Calculated properties

Within HSE06 hybrid DFT, dilithium hexafluorozirconate [P-31m] is found to have a theoretical smallest direct gap of 9.232 eV.
Within HSE06 hybrid DFT, Ca3SeC3 [P-6m2] is found to have a theoretical smallest direct gap of 2.796 eV.
Within HSE06 hybrid DFT, MgWS4 [P2/c] (-1.5% biaxial strain in the (100) plane) is found to have a theoretical smallest direct gap of 0.528 eV, an energy relative to the unstrained cell of 3.380 meV/atom and a mean in-plane stress, positive in tension of -1.786 GPa.
strontium thioaluminate [I422] ((110) plane strained biaxially by +1.6%) was studied in GW (G0W0 from r2SCAN), where its theoretical smallest direct gap equals 5.761 eV.
In experiments on Ga2O3 (β, C2/m), the smallest direct gap is 4.9 eV (ARPES). Ga2O3 [Ia-3] was studied in LC-ωPBE+SOC, where its theoretical smallest direct gap equals 10.11 eV.
Within r2SCAN meta-GGA, AgSc$_{2}$AsSe$_{2}$ [I-4m2] (with the lattice vectors of AgGa$_{2}$AsSe$_{2}$) is found to have a theoretical smallest direct gap of 1.381 eV.
Within rSCAN, InAl$_{5}$AsSb$_{5}$ [P3m1] is found to have a theoretical smallest direct gap of 0.847 eV.
Within HSE06 hybrid DFT, MgZnS$_{2}$ (magnesium zinc sulfide) [R3m] is found to have a theoretical smallest direct gap of 3.645 eV.